formula  space group  system  functional  energy cost of O2 loss [eV per molecule]  relative mass loss Δm/m_0 for the first O2 release step [%]
BaTa2O3(AsO4)2  #167  species: O2  DFT (r2SCAN)  3.37  3.9
SnSi4O(AsO4)6  #148  species: O2  DFT (r2SCAN)  2.07  3.0